First-principles data

Si dangling bond with three O back-bonds near the nitrided SiO2/Si0.75Ge0.25(110) interface, with the Si0.75Ge0.25 strained to Si, 6.1 Å into the amorphous SiO2 from interface 1, total charge 0, reaction: Si• + HF → Si-F + H / DFT (r2SCAN) (remark: one path at one site in one model; the released atom ends up bonded, not free; the reactants have a lower arrangement; not checked against measurements) / barrier for the forward reaction 0.84 eV / reaction energy, ΔE -1.76 eV